Computed values

KBiO3 (potassium bismuthate) (space group P-31c) by the study of doping limits (r²SCAN, against HSE06's band edges) -> n-type doping limit below the conduction band minimum -1.41 eV, p-type doping limit above the VBM 2.10 eV
BaHgTe2 (space group Pca21) by r²SCAN+rVV10 -> ΔEf -1.1 eV/atom
Pb4Ho3LuO14 (space group R-3m) by DFT (r2SCAN) -> hydrogenic donor ionization energy ED 11.2 meV, effective donor Bohr radius aD 29.8 Å, total (electronic + ionic) dielectric constant ε0 for screening of a point charge 21.6
WSi (space group Pnma) by DFT (r2SCAN) -> compression modulus 234 GPa